Simulation summary

Mo4TeSeS6, 2D sheet / HSE03 (remark: doubtful: it includes the strain energy of another functional's geometry) / enthalpy of mixing from the two-dimensional end members Mo2SeS3 and Mo2TeS3 of the same structure type 1.637 meV per atom